Calculated properties

Compound; Symmetry; Functional; Result
ordered Y2Te0.5Se2.5; C2/m; r²SCAN + spin-orbit coupling; electronic band gap at the r2SCAN+SOC level 0.37 eV
C14H15NO3; P2_1; r²SCAN+rVV10; "b-axis hole effective mass 9.1 mₑ; effective mass of holes at 20° to the a-axis 12 mₑ; hole effective mass at 20° from the c* axis 17 mₑ"
LiLaP4O12; C2/c; r²SCAN shifted to the HSE06 gap; "direct absorption onset at α = 1 μm⁻¹ 8.14 eV; calculated onset–gap separation (E_onset − E_gap) 0.01 eV; direct absorption onset at α = 10 μm⁻¹ 8.25 eV; α at 589 nm (direct transitions only) 0.00 per μm; limiting efficiency of a 0.5-micrometre-thick solar cell based on the direct absorption spectrum 0.0 %"
Pa6UN12; R-3; DFT (r2SCAN); "minimum uranium–nitrogen bond distance d_min 2.17 angstrom; minimum protactinium–nitrogen bond distance d_min 2.24 angstrom"
Ta6MoCr; I4/mmm; DFT (r2SCAN); cell volume per atom 17.0 Å³ per atom
Na2BiAtO6; P2_1/c; DFT (r2SCAN); cell volume per atom 13.3 Å³ per atom
Ba2NiBr6; P21/c; r²SCAN+U+rVV10; cell volume per atom 30.8 Å³ per atom
Sr2AuAs2; C2/m; r²SCAN+rVV10; C46 -1.0 GPa
SrLaPSe; R3m; hybrid DFT (HSE06); "calculated smallest valence-to-conduction band separation at the same k-point 1.86 eV; calculated Eg (with SOC) 1.52 eV"
Cu4(PO4)3; P-1; r²SCAN shifted to the HSE06 gap; "index of refraction at 589 nm almost perpendicular to the ab-plane 1.69; refractive index at 589 nm for light polarized at 24° to b 2.35; refractive index at 589 nm in a direction 25° from the a axis 2.26"
CeRh3; Pm-3m; DFT (r2SCAN); "ε2 at 3 eV excluding the intraband (Drude) term 23; ε2 at 5 eV excluding the intraband (Drude) term 20"
La3Ni2Si2; Immm; DFT (r2SCAN); "spectral width of the hyperbolic regime 0.00 eV; interband ε2 averaged over 800–2500 nm 35"